compound & case & functional & remark & initial-state In 1s core-level shift (CLS) from the mean In binding energy in the defect-free film [eV] & initial-state In 1s core-level shift (CLS) from the same atom's binding energy in the pristine structure [eV] \\
\hline
low-density amorphous InGaZnO4 (5.53 g/cm³) & In atom (bonded to 6 O; 3.85 Å from the defect) at an O vacancy holding one H (charge -1; as H on metal; the missing O was bonded to 1 In and 2 Ga; nearest metals Ga at 1.6 Å, In at 2.3 Å, Ga at 2.6 Å, Zn at 3.5 Å and Ga at 3.5 Å) & r2SCAN & not checked against measurements; a learned potential made the glass; metals trap two of the electrons, and in HSE06 such forms are almost never as stable as charge +1; includes a lasting rearrangement of the glass; without the cell's charged background, about 0.2 eV higher per unit of positive charge; with the core hole its sign may differ & -0.10 & 0.00 \\